Calculated properties

When MoH2(EtCp)2 adsorbed on Mo(110) precovered with 9.1 NH per nm² (surface cell area 1.75 nm²) is calculated with rev-vdW-DF2 (remark: this method missed its lab check on clean surfaces; the layer rearranges into a higher form than its reference, and a lower one may exist; an adsorbate's ring lies on the surface, and has nearly left its metal; the layer has a lower arrangement that the search missed), the adsorption energy (negative if bound) is -2.41 eV.